OsSi in Pm-3m, freestanding nanowire (growth direction [100], diameter 1.52 nm), 42 atoms/cell, cell formula Os$_{21}$Si$_{21}$, 300 K, I ∥ wire axis by r²SCAN (remark: not checked against measurements) → ballistic conductance at E − E$_{F}$ = -0.2 eV 16.1 G₀, ballistic conductance at E − E$_{F}$ = -0.1 eV 14.5 G₀, ballistic conductance at E − E$_{F}$ = +0.1 eV 12.8 G₀, ballistic conductance at E − E$_{F}$ = +0.2 eV 12.7 G₀
antipolar orthorhombic (Pbca) HfO2 with Y on 6.25% of the cation sites and compensating vacancies on 1.56% of the O sites, clamped to the polar phase's (111) plane at -2% biaxial strain, in its own lowest orientation, one quasi-random Hf30Y2O63 cell by r2SCAN+rVV10 → mean Bader net atomic charge on yttrium 2.24 e, mean Bader net atomic charge on hafnium 2.72 e, mean Bader net atomic charge on oxygen -1.37 e
first transition state in the aqueous cleavage of the Ga-N bond of Ga(OH)F(H2O)-NHGa(OH)2(H2O) (a cluster model of GaN) by H2O2 (keeping its O-O bond), 3 further explicit waters, etchant at 1 mol/L, a path on which the metal first binds the new group; at this point: Ga-O forms and H transfer by ωB97M-V/SMD//B3LYP-D4 → Ga-N Wiberg bond order (bond to the leaving group) 0.52, q$_{IAO}$(central Ga) 1.36 e, leaving N atom charge (IAO) -0.96 e, Wiberg bond index of the forming Ga–O bond 0.30
hydroxylated anatase TiO2(001), with 4.7 terminal OH per nm², surface O atom (bonded to H and 2 Ti; 1.0 Å below the adsorbate-free surface's top heavy atom) beside the adsorbed product of the step O-TiBr3* + H2O → O-TiBr2(OH)* + HBr (earlier: TiBr4 binds at O-H and loses Br as HBr), coverage 0.78 per nm² by r2SCAN+rVV10 (remark: the real surface's full reconstruction is left out; the product may have lower forms) → bonded O–H distance 0.97 Å, minimum bond distance r$_{min}$(O–Ti) 1.92 Å, maximum O–Ti bond length 2.23 Å
the gas-phase dissociative electron attachment e⁻ + CoCp(PMe3) → Co(PMe3) + Cp⁻ by B2GP-PLYP-D3(BJ)//ωB97X-D3(BJ) (remark: not checked against measurements; a ground state's spin is unsure) → E$_{th}$ (thermochemical, 0 K) 2.34 eV
non-crystalline InGaZnO$_{4}$, reaction Ga-O + HCl → Ga-Cl + H-O of one molecule with one Ga-O bond, reaction at Ga in 4-fold O coordination, cleaving a representative 1.84 Å bond to O that is linked to 2 Ga and 1 Zn at 115° and 122° to the cleaved bond by PBE0-D3(BJ) on r2SCAN+rVV10 geometries (remark: the same calculation in r2SCAN+rVV10 missed its lab check on reaction energies; a learned potential made the glass; other bonds change too; the search is unsure in glasses with a metal; the molecule falls apart with no barrier; the attacked bond doesn't fully break; includes a lasting rearrangement of the glass) → product-state energy with the free molecule plus empty glass as the zero of energy (negative = more stable) 0.92 eV
Cl_O in amorphous In-Ga-Zn-O (In:Ga:Zn = 1:1:2), Fermi level at the conduction-band minimum, relative to ½Cl$_{2}$ and ½O$_{2}$ by HSE06 (relaxed in HSE06) (remark: a learned potential made the glass; not checked against measurements) → SD of E$_{form}$ over sites (charge state +1) 0.49 eV
cubic Sc$_{2}$O$_{3}$, O vacancy defect adjacent to a Zr atom occupying a Sc lattice site (Vac$_{O}$–Zr$_{Sc}$), global-minimum configuration found for each charge state by DD-r2SCAN (remark: not checked against measurements) → transition level ε(-1/0) measured from the VBM 5.97 eV, dε(0/-1)/dP, referenced to the VBM 13 meV/GPa, pressure coefficient of E$_{C}$ − ε(0/-1) -4 meV/GPa
a-Ga-Zn-O (cation ratio Ga:Zn = 2:1), Zn atom (bonded to 4 O; to 3 O without the defect; 3.77 Å from the defect) at an O vacancy holding one H (charge -1; as H on metal; the missing O was bonded to 2 Ga and 1 Zn; nearest metals Ga at 1.4 Å, Zn at 1.8 Å, Ga at 2.2 Å, Ga at 3.1 Å and Ga at 3.2 Å) by HSE06 on r2SCAN geometries (remark: such values missed their lab check; a learned potential made the glass; metals trap two of the electrons) → electric quadrupole interaction constant C_Q(⁶⁷Zn) -29.3 MHz
CaTiO$_{3}$ perovskite, 1 Ca replaced by K and 1 Ti replaced by Nb, 8 formula units, one SQS realization, zero-stress geometry, s.g. P1, a ≤ b ≤ c in pseudocubic notation by r2SCAN+rVV10 (remark: this method missed its lab check; the perovskite cell's tilts and polarity may come from its cation order; the cell is polar, so this may be a frozen ferroelectric's response) → frequency of the soft mode polarized along a 79 cm^-1, polar soft-mode frequency ω$_{SM}$ along b 79 cm^-1, soft-mode frequency along the c axis 98 cm^-1, relative contribution of the soft mode to the lattice dielectric constant along a 0.14, relative contribution of the soft mode to the lattice dielectric constant along b 0.33, proportion of the ionic dielectric response along c arising from the soft phonon 0.11
Al substituting for Cu at the Σ5 (310)[001] symmetric tilt grain boundary in fcc Cu, one Al atom per 0.20 nm² of boundary, pulled along its normal at 0 K with the lateral lattice held, 40-site bicrystal 3.6 Å across at its narrowest with boundaries 12 Å apart, strain counted from the clean bicrystal's length, tension positive by r²SCAN → σ$_{nn}$(ε = 18%) 18.5 GPa, σ$_{nn}$(ε = 19.5%) 19.1 GPa, σ$_{nn}$(ε = 20.25%) 19.2 GPa
perovskite BaTiO$_{3}$:Bi,Sc (4 Bi_Ba + 4 Sc_Ti per 8 f.u.), SQS (one configuration), zero-stress relaxation, monoclinic Cc, pseudocubic a ≤ b ≤ c, single domain at 0 K, constant strain (clamped) by GGA-PBEsol (remark: the same calculation in r2SCAN+rVV10 missed its lab check; the cell is polar, so this may be a frozen ferroelectric's response) → directionally averaged static relative permittivity ε$_{r}$ 41.2, static dielectric constant along a 50.1, static permittivity in the b direction 50.1, static ε$_{r}$ along c 23.4